Q: What does harmonic transition-state theory on rev-vdW-DF2 give for the dissociation step cyclo[C(CH₃)(SiCl)CHCHCHCH]_ads → CpMe_ads + SiCl_ads on the PtSi(011) slab terminated by Si (bulk cell axes b < a < c) (remark: this method missed its lab check on barriers)?
A: The log10 kb (s⁻¹ per site, unit coverages) at 300 °C is 7.9.

Q: What does r2SCAN on HSE06 geometries give for the Si_Hf-Oᵢ associate in hafnium zirconate (HfZrO₄) (space group Pc) (polar orthorhombic phase, Hf and Zr in alternate (001) planes, charge +1, spin 1/2, about C1 symmetry, nucleus: O with 1 Si at 1.80 Å, 2 Zr at 2.12 to 2.79 Å and 1 Hf at 2.31 Å, 2.49 Å from the atom with the most spin) (remark: this charge is never the stable one)?
A: The nuclear quadrupole coupling constant of ¹⁷O is -3.04 MHz and the ∫(ρ↑ − ρ↓) dV over the atom's Voronoi cell is 0.021 electrons.

Q: What does r2SCAN+rVV10 give for the etch step (*O)3SiF + CF4(g) → (*O)2SiF2 + *OCF3 (CF4 breaking the Si-O back bond) on a-SiO₂ with F at an areal density of 4.1 × 10¹⁴ cm⁻² (Si site with initial bond lengths Si-F 1.56 Å and Si-O 1.61, 1.62, 1.64 Å, breaking the 1.64 Å bond, 1.45 nm² cell) (remark: one patch of a glass that a learned potential made; one site of one small amorphous model; the surface is metastable, as it has a lower form)?
A: The r(Si–F) (newly formed bond, product) is 1.57 angstrom and the r(O–C) (newly formed bond, product) is 1.34 angstrom.

Q: What does RPBE on rescaled r2SCAN geometries give for interstitial C in RuO2 (space group P42/mnm) (most stable site, C taken from diamond) (remark: not checked against measurements; run without spin, though r2SCAN would give the crystal moments)?
A: The energy of solution ΔE_sol (ZPE not included) is 2.68 eV.

Q: What does harmonic transition-state theory on r2SCAN+rVV10//rev-vdW-DF2 give for Ni(CH₂CHCH₂)₂* scission to Ni(CH₂CHCH₂)(CH₂CCH₂)* + H* over Ni-terminated δ-phase Ni₂Si (100) (lattice axes b < a < c) carrying 2.9 preadsorbed CH₂CHCH₂ per nm² (surface cell area 1.05 nm²) (remark: the same calculation in rev-vdW-DF2 missed its lab check on clean surfaces' barriers; the layer rearranges into a higher form than its reference, and a lower one may exist; may be too fast, as any rise to the separated fragments isn't counted)?
A: The log10 of the forward rate constant in s⁻¹ at 200 °C is 2.6, the log10 of the forward rate constant in s⁻¹ at 300 °C is 4.3, the log10 of the forward rate constant in s⁻¹ at 400 °C is 5.6 and the decadic logarithm of the reactive sticking coefficient at 300 °C in the absence of blocking by the layer is -5.1.

Task: estimate the DFT-r2SCAN result for an O atom (bonded to 4 In; 3.11 Å from the defect) at an O vacancy holding two H (charge 0; as two H on metals; the missing O was bonded to 3 In; nearest metals In at 2.2 Å, In at 2.3 Å, In at 2.4 Å, In at 3.2 Å and In at 3.2 Å) in amorphous In₂O₃ (a-In₂O₃) (remark: such values missed their lab check; a learned potential made the glass).
Answer: ¹⁷O quadrupole coupling C_Q (eQV_zz/h) 2.39 MHz and quadrupolar asymmetry 0.71

Q: What does one-shot HSE06 on r2SCAN+rVV10 orbitals and geometries give for a slab model of the tetragonal ZrO₂ (101) surface (P42/nmc, free-standing, 6 cation layers) (indices referred to a 3.6 × 3.6 × 5.2 Å cell, clean surfaces, 2 Ga substituting for Zr and 1 O vacancy per 45 Å² surface cell, dopants in the second cation layer from the surface) (remark: not checked against measurements; the k-mesh can miss a band edge)?
A: The ionization potential (IP) at the face nearest the dopants is 7.69 eV, the IP (far surface) is 7.89 eV, the electron affinity Eea of the film face nearer the dopant atoms is 2.31 eV, the EA (far face) is 2.52 eV and the calculated Eg (counting any surface states) is 5.37 eV.

Q: What does harmonic transition-state theory on rev-vdW-DF2 give for the reaction Al(N(CH3)2)3* → Al(N(CH3)2)2* + N(CH3)2* on Al-terminated θ-CuAl2(001) precovered with 15.9 Al per nm² (1.83 nm² cell) (remark: this method missed its lab check on clean surfaces' barriers; an adsorbed state may be short-lived; the surface itself rearranges; may be too fast, as any rise to the separated fragments isn't counted)?
A: The log10 of the forward rate constant in s⁻¹ at 200 °C is 6.9, the log10 of the forward rate constant in s⁻¹ at 300 °C is 8.0 and the log10 of the forward rate constant in s⁻¹ at 400 °C is 8.8.

Task: estimate the RPBE on r2SCAN geometries result for vacancy-mediated niobium diffusion in titanium diboride (TiB₂) (space group P6/mmm) (Ti sublattice, paired with V_Ti, rich limits at the elemental references or the onset of spontaneous vacancy formation, other compounds not considered) (remark: the same calculation in r2SCAN missed its lab check; may not be converged with the cell's size; diffusion in real samples may be far faster).
Answer: Ea for diffusion, equilibrium cv, Ti-rich 11.73 eV and Ea for diffusion, equilibrium cv, B-rich 8.62 eV

Q: What does DD-PBE0 on HSE06 geometries give for the Fe_Ga-Li_Ga associate in monoclinic gallium sesquioxide (charge +1, spin 3, on the Ga site with 4 O at a mean 1.84 Å and the Ga site with 6 O at a mean 2.00 Å, about C1 symmetry, nucleus: Ga with 4 O at 1.82 to 1.90 Å, 5.42 Å from the atom with the most spin) (remark: the sign means little, as η is near 1)?
A: The e²qQ/h for ⁶⁹Ga is 24.7 MHz.

Task: estimate the r2SCAN ΔSCF on r2SCAN+rVV10 geometries result for a Si atom (in H2ISi; bonded to 2 H and I, and to O of the surface) of reacted SiH2I2 (split into H2ISi (on O and Ti) and I (on Ti)) on clean anatase TiO₂(101) surface (adsorbate coverage of 0.86 per nm²) (remark: its lab check passed, but had no case like this; other products may be lower).
Answer: Si 2p3/2 BE (vs. E_vac of the adsorbate-free surface, one-point calibration to experiment) 107.04 eV

Q: What does PBE0-D3(BJ)//ωB97X-D3(BJ) give for the gas-phase reaction MoCp2 + C6H5OH → MoH(OC6H5)Cp2 (second reactant: a molecular model of a phenolic hydroxyl; surface modeled: an oxidised carbon mask, or a resist) (remark: not checked against measurements)?
A: The ΔH‡(298 K) relative to separated reactants on the triplet surface is 77.4 kJ mol⁻¹.

Q: What does DFT-HSE06 give for Hf on Zr's site next to N on O's site in monoclinic ZrO2 (space group P21/c) (charge 0, spin 1/2, on the O site with 3 Zr at a mean 2.09 Å, about C1 symmetry, nucleus: O with 3 Zr at 2.04 to 2.17 Å, 2.79 Å from the atom with the most spin) (remark: this charge is never the stable one)?
A: The smallest-magnitude principal value of the ¹⁷O hyperfine tensor is -5.66 MHz, the oxygen-17 hyperfine interaction tensor eigenvalue with the middle absolute value is -5.95 MHz, the ¹⁷O principal hyperfine coupling constant (largest in magnitude) is -22.7 MHz and the core-polarization contribution to the ¹⁷O isotropic hyperfine coupling constant is 4.56 MHz.

Task: estimate the DFT-r2SCAN result for the V_Al-Hᵢ associate in zinc-blende aluminium arsenide (charge 0, C3v symmetry, local vibrational mode: the highest of 2, mainly a stretch of As-H) (remark: the ground state's spin is unsure).
Answer: fraction of the mode's kinetic energy localized on the defect's H atom 0.99 and angle between ⟨111⟩ and the displacement of the defect H atom 0 deg

Task: estimate the harmonic transition-state theory on r2SCAN+rVV10//rev-vdW-DF2 result for the conversion of adsorbed CH₃CH₂I to adsorbed C₂H₅ plus adsorbed iodine on Ru(0001) covered beforehand by 1.3 COD per nm² (1.59 nm² cell, cod: 1,5-cyclooctadiene) (remark: the same calculation in rev-vdW-DF2 missed its lab check on clean surfaces' barriers; further bonds break past the saddle).
Answer: log10 of the forward rate constant in s⁻¹ at 200 °C 12.1, log10 of the forward rate constant in s⁻¹ at 300 °C 12.2, log10 of the forward rate constant in s⁻¹ at 400 °C 12.3 and log10 kb (s⁻¹ per site, unit coverages) at 300 °C -3.2

Q: What does rev-vdW-DF2 give for the TDMAZ precursor adsorbed on clean Cu(100) (coverage 0.99 × 10¹⁴ cm⁻², molecular state)?
A: The shortest adsorbate–surface Zr–Cu distance is 2.94 angstrom.

Task: estimate the DFT-HSE06 result for the Si_Hf-W_Hf associate in monoclinic hafnium(IV) oxide (space group P2₁/c) (spin-polarized, total moment 1 μB at charge state +1 and 2 μB at charge state 0, not the lowest-energy structure but a metastable one at charge state 0).
Answer: (+/0) charge transition level above the VBM 3.99 eV and (+/0) charge transition level below the CBM 1.73 eV

Task: estimate the DFT-r2SCAN result for an O atom (bonded to 3 Zn; 3.21 Å from the defect) at an O vacancy holding two H (charge 0; as two H on metals; the missing O was bonded to 2 Ga and 1 Zn; nearest metals Ga at 1.8 Å, Ga at 1.9 Å, Zn at 2.5 Å, Ga at 2.6 Å and Zn at 3.2 Å) in a-In–Ga–Zn–O with cation ratio In:Ga:Zn = 1:3:6 (remark: not checked against measurements; a learned potential made the glass; with the core hole its sign may differ).
Answer: initial-state O 1s binding energy relative to the average for oxygen in the defect-free film -0.67 eV and initial-state O 1s core-level binding energy shift relative to the same atom in the defect-free structure -0.02 eV

Q: What does DFT-PBEsol give for an α-In2Se3-type monolayer of AlInSe2Te (Se-Al-Te-In-Se from the bottom) (the polar form is the one with its fourfold metal below, in a form with sixfold metals and the middle anion off-centre, on its own relaxed lattice) (remark: not checked against measurements; rough, as the gap is nearly or fully closed; the gap closes away from the polar form, so it's sensitive to the k-mesh; the polar form is unstable)?
A: The energy relative to the polar form is -185.48 meV per 5-atom cell.

Q: What does rev-vdW-DF2 give for the band of the antisymmetric N-C stretch of CH3 bonded to N (mixed with the rock of CH3 bonded to N; one mode per cell) at the reacting site after the step SiMe3(NMe2) → SiMe3* + NMe2* on bare β-Si3N4(0001) (1.5 nm² cell) (remark: not checked against measurements; the product may have lower forms)?
A: The infrared intensity I⊥ (per cell, field perpendicular to the surface plane) is 0.0 km/mol.

Task: estimate the PBEsol ΔSCF on r2SCAN+rVV10 geometries result for a C atom (in C5H7O; bonded to 3 H and C; one of 2 alike) of reacted acetylacetone (enol) (split into C5H7O (on Ta) and OH (on Ta)) on uncovered, distorted (100) face of TaN in its cubic phase (adsorbate coverage of 0.65 per nm²) (remark: not checked against measurements; the thin slab distorts; the surface is metastable, as it has a lower form; the slab is probably too thin, so it may be 0.4 eV off; other products may be lower).
Answer: core-level C 1s binding-energy shift (relative to C bonded to 3 H and C in gaseous Hacac, a mean over 2 such atoms, after adding the adsorbate-free surface's work function) -2.84 eV

Q: What does harmonic transition-state theory on optB88-vdW//rev-vdW-DF2 give for the reaction Ir(MeCp)(cod)* → Ir(MeCp)* + cod* on Ir(211) precovered with 5.5 H per nm² (1.82 nm² cell, cod: 1,5-cyclooctadiene) (remark: the same calculation in rev-vdW-DF2 missed its lab check on clean surfaces' barriers; an adsorbate's ring lies on the surface, and has nearly left its metal; the barrier may be far too high, as the path may not begin at the reactant's lowest pose; a lower path may have been missed; may be too fast, as any rise to the separated fragments isn't counted)?
A: The log10 of the forward rate constant in s⁻¹ at 200 °C is 3.3, the log10 of the forward rate constant in s⁻¹ at 300 °C is 5.0 and the log10 of the forward rate constant in s⁻¹ at 400 °C is 6.1.

Task: estimate the optB88-vdW//rev-vdW-DF2 result for SiBrI_ad → SiBr_ad + I_ad on the (010) facet of ScSi terminated by both Sc and Si (axis lengths c < a < b) (remark: not checked against measurements; an adsorbate has partly split).
Answer: surface reaction energy ΔE, each adsorbate in its own cell -1.67 eV

Task: estimate the TASK on r2SCAN geometries result for MgZnO2 (Pmc21) with Ce on 12.5% of the Mg sites (2.6×10²¹ cm⁻³) (ordered alloy, periodic array of neutral dopants, at the undoped r2SCAN lattice, no spin-orbit coupling) (remark: the same calculation in HSE06 missed its lab check).
Answer: a-axis optical mass m*_opt (undoped host, rigid bands, same electron concentration) 0.585 mₑ, b-axis optical mass m*_opt (undoped host, rigid bands, same electron concentration) 0.621 mₑ and free-carrier optical mass for light polarised along c (rigid-band host, equal electron concentration) 0.593 mₑ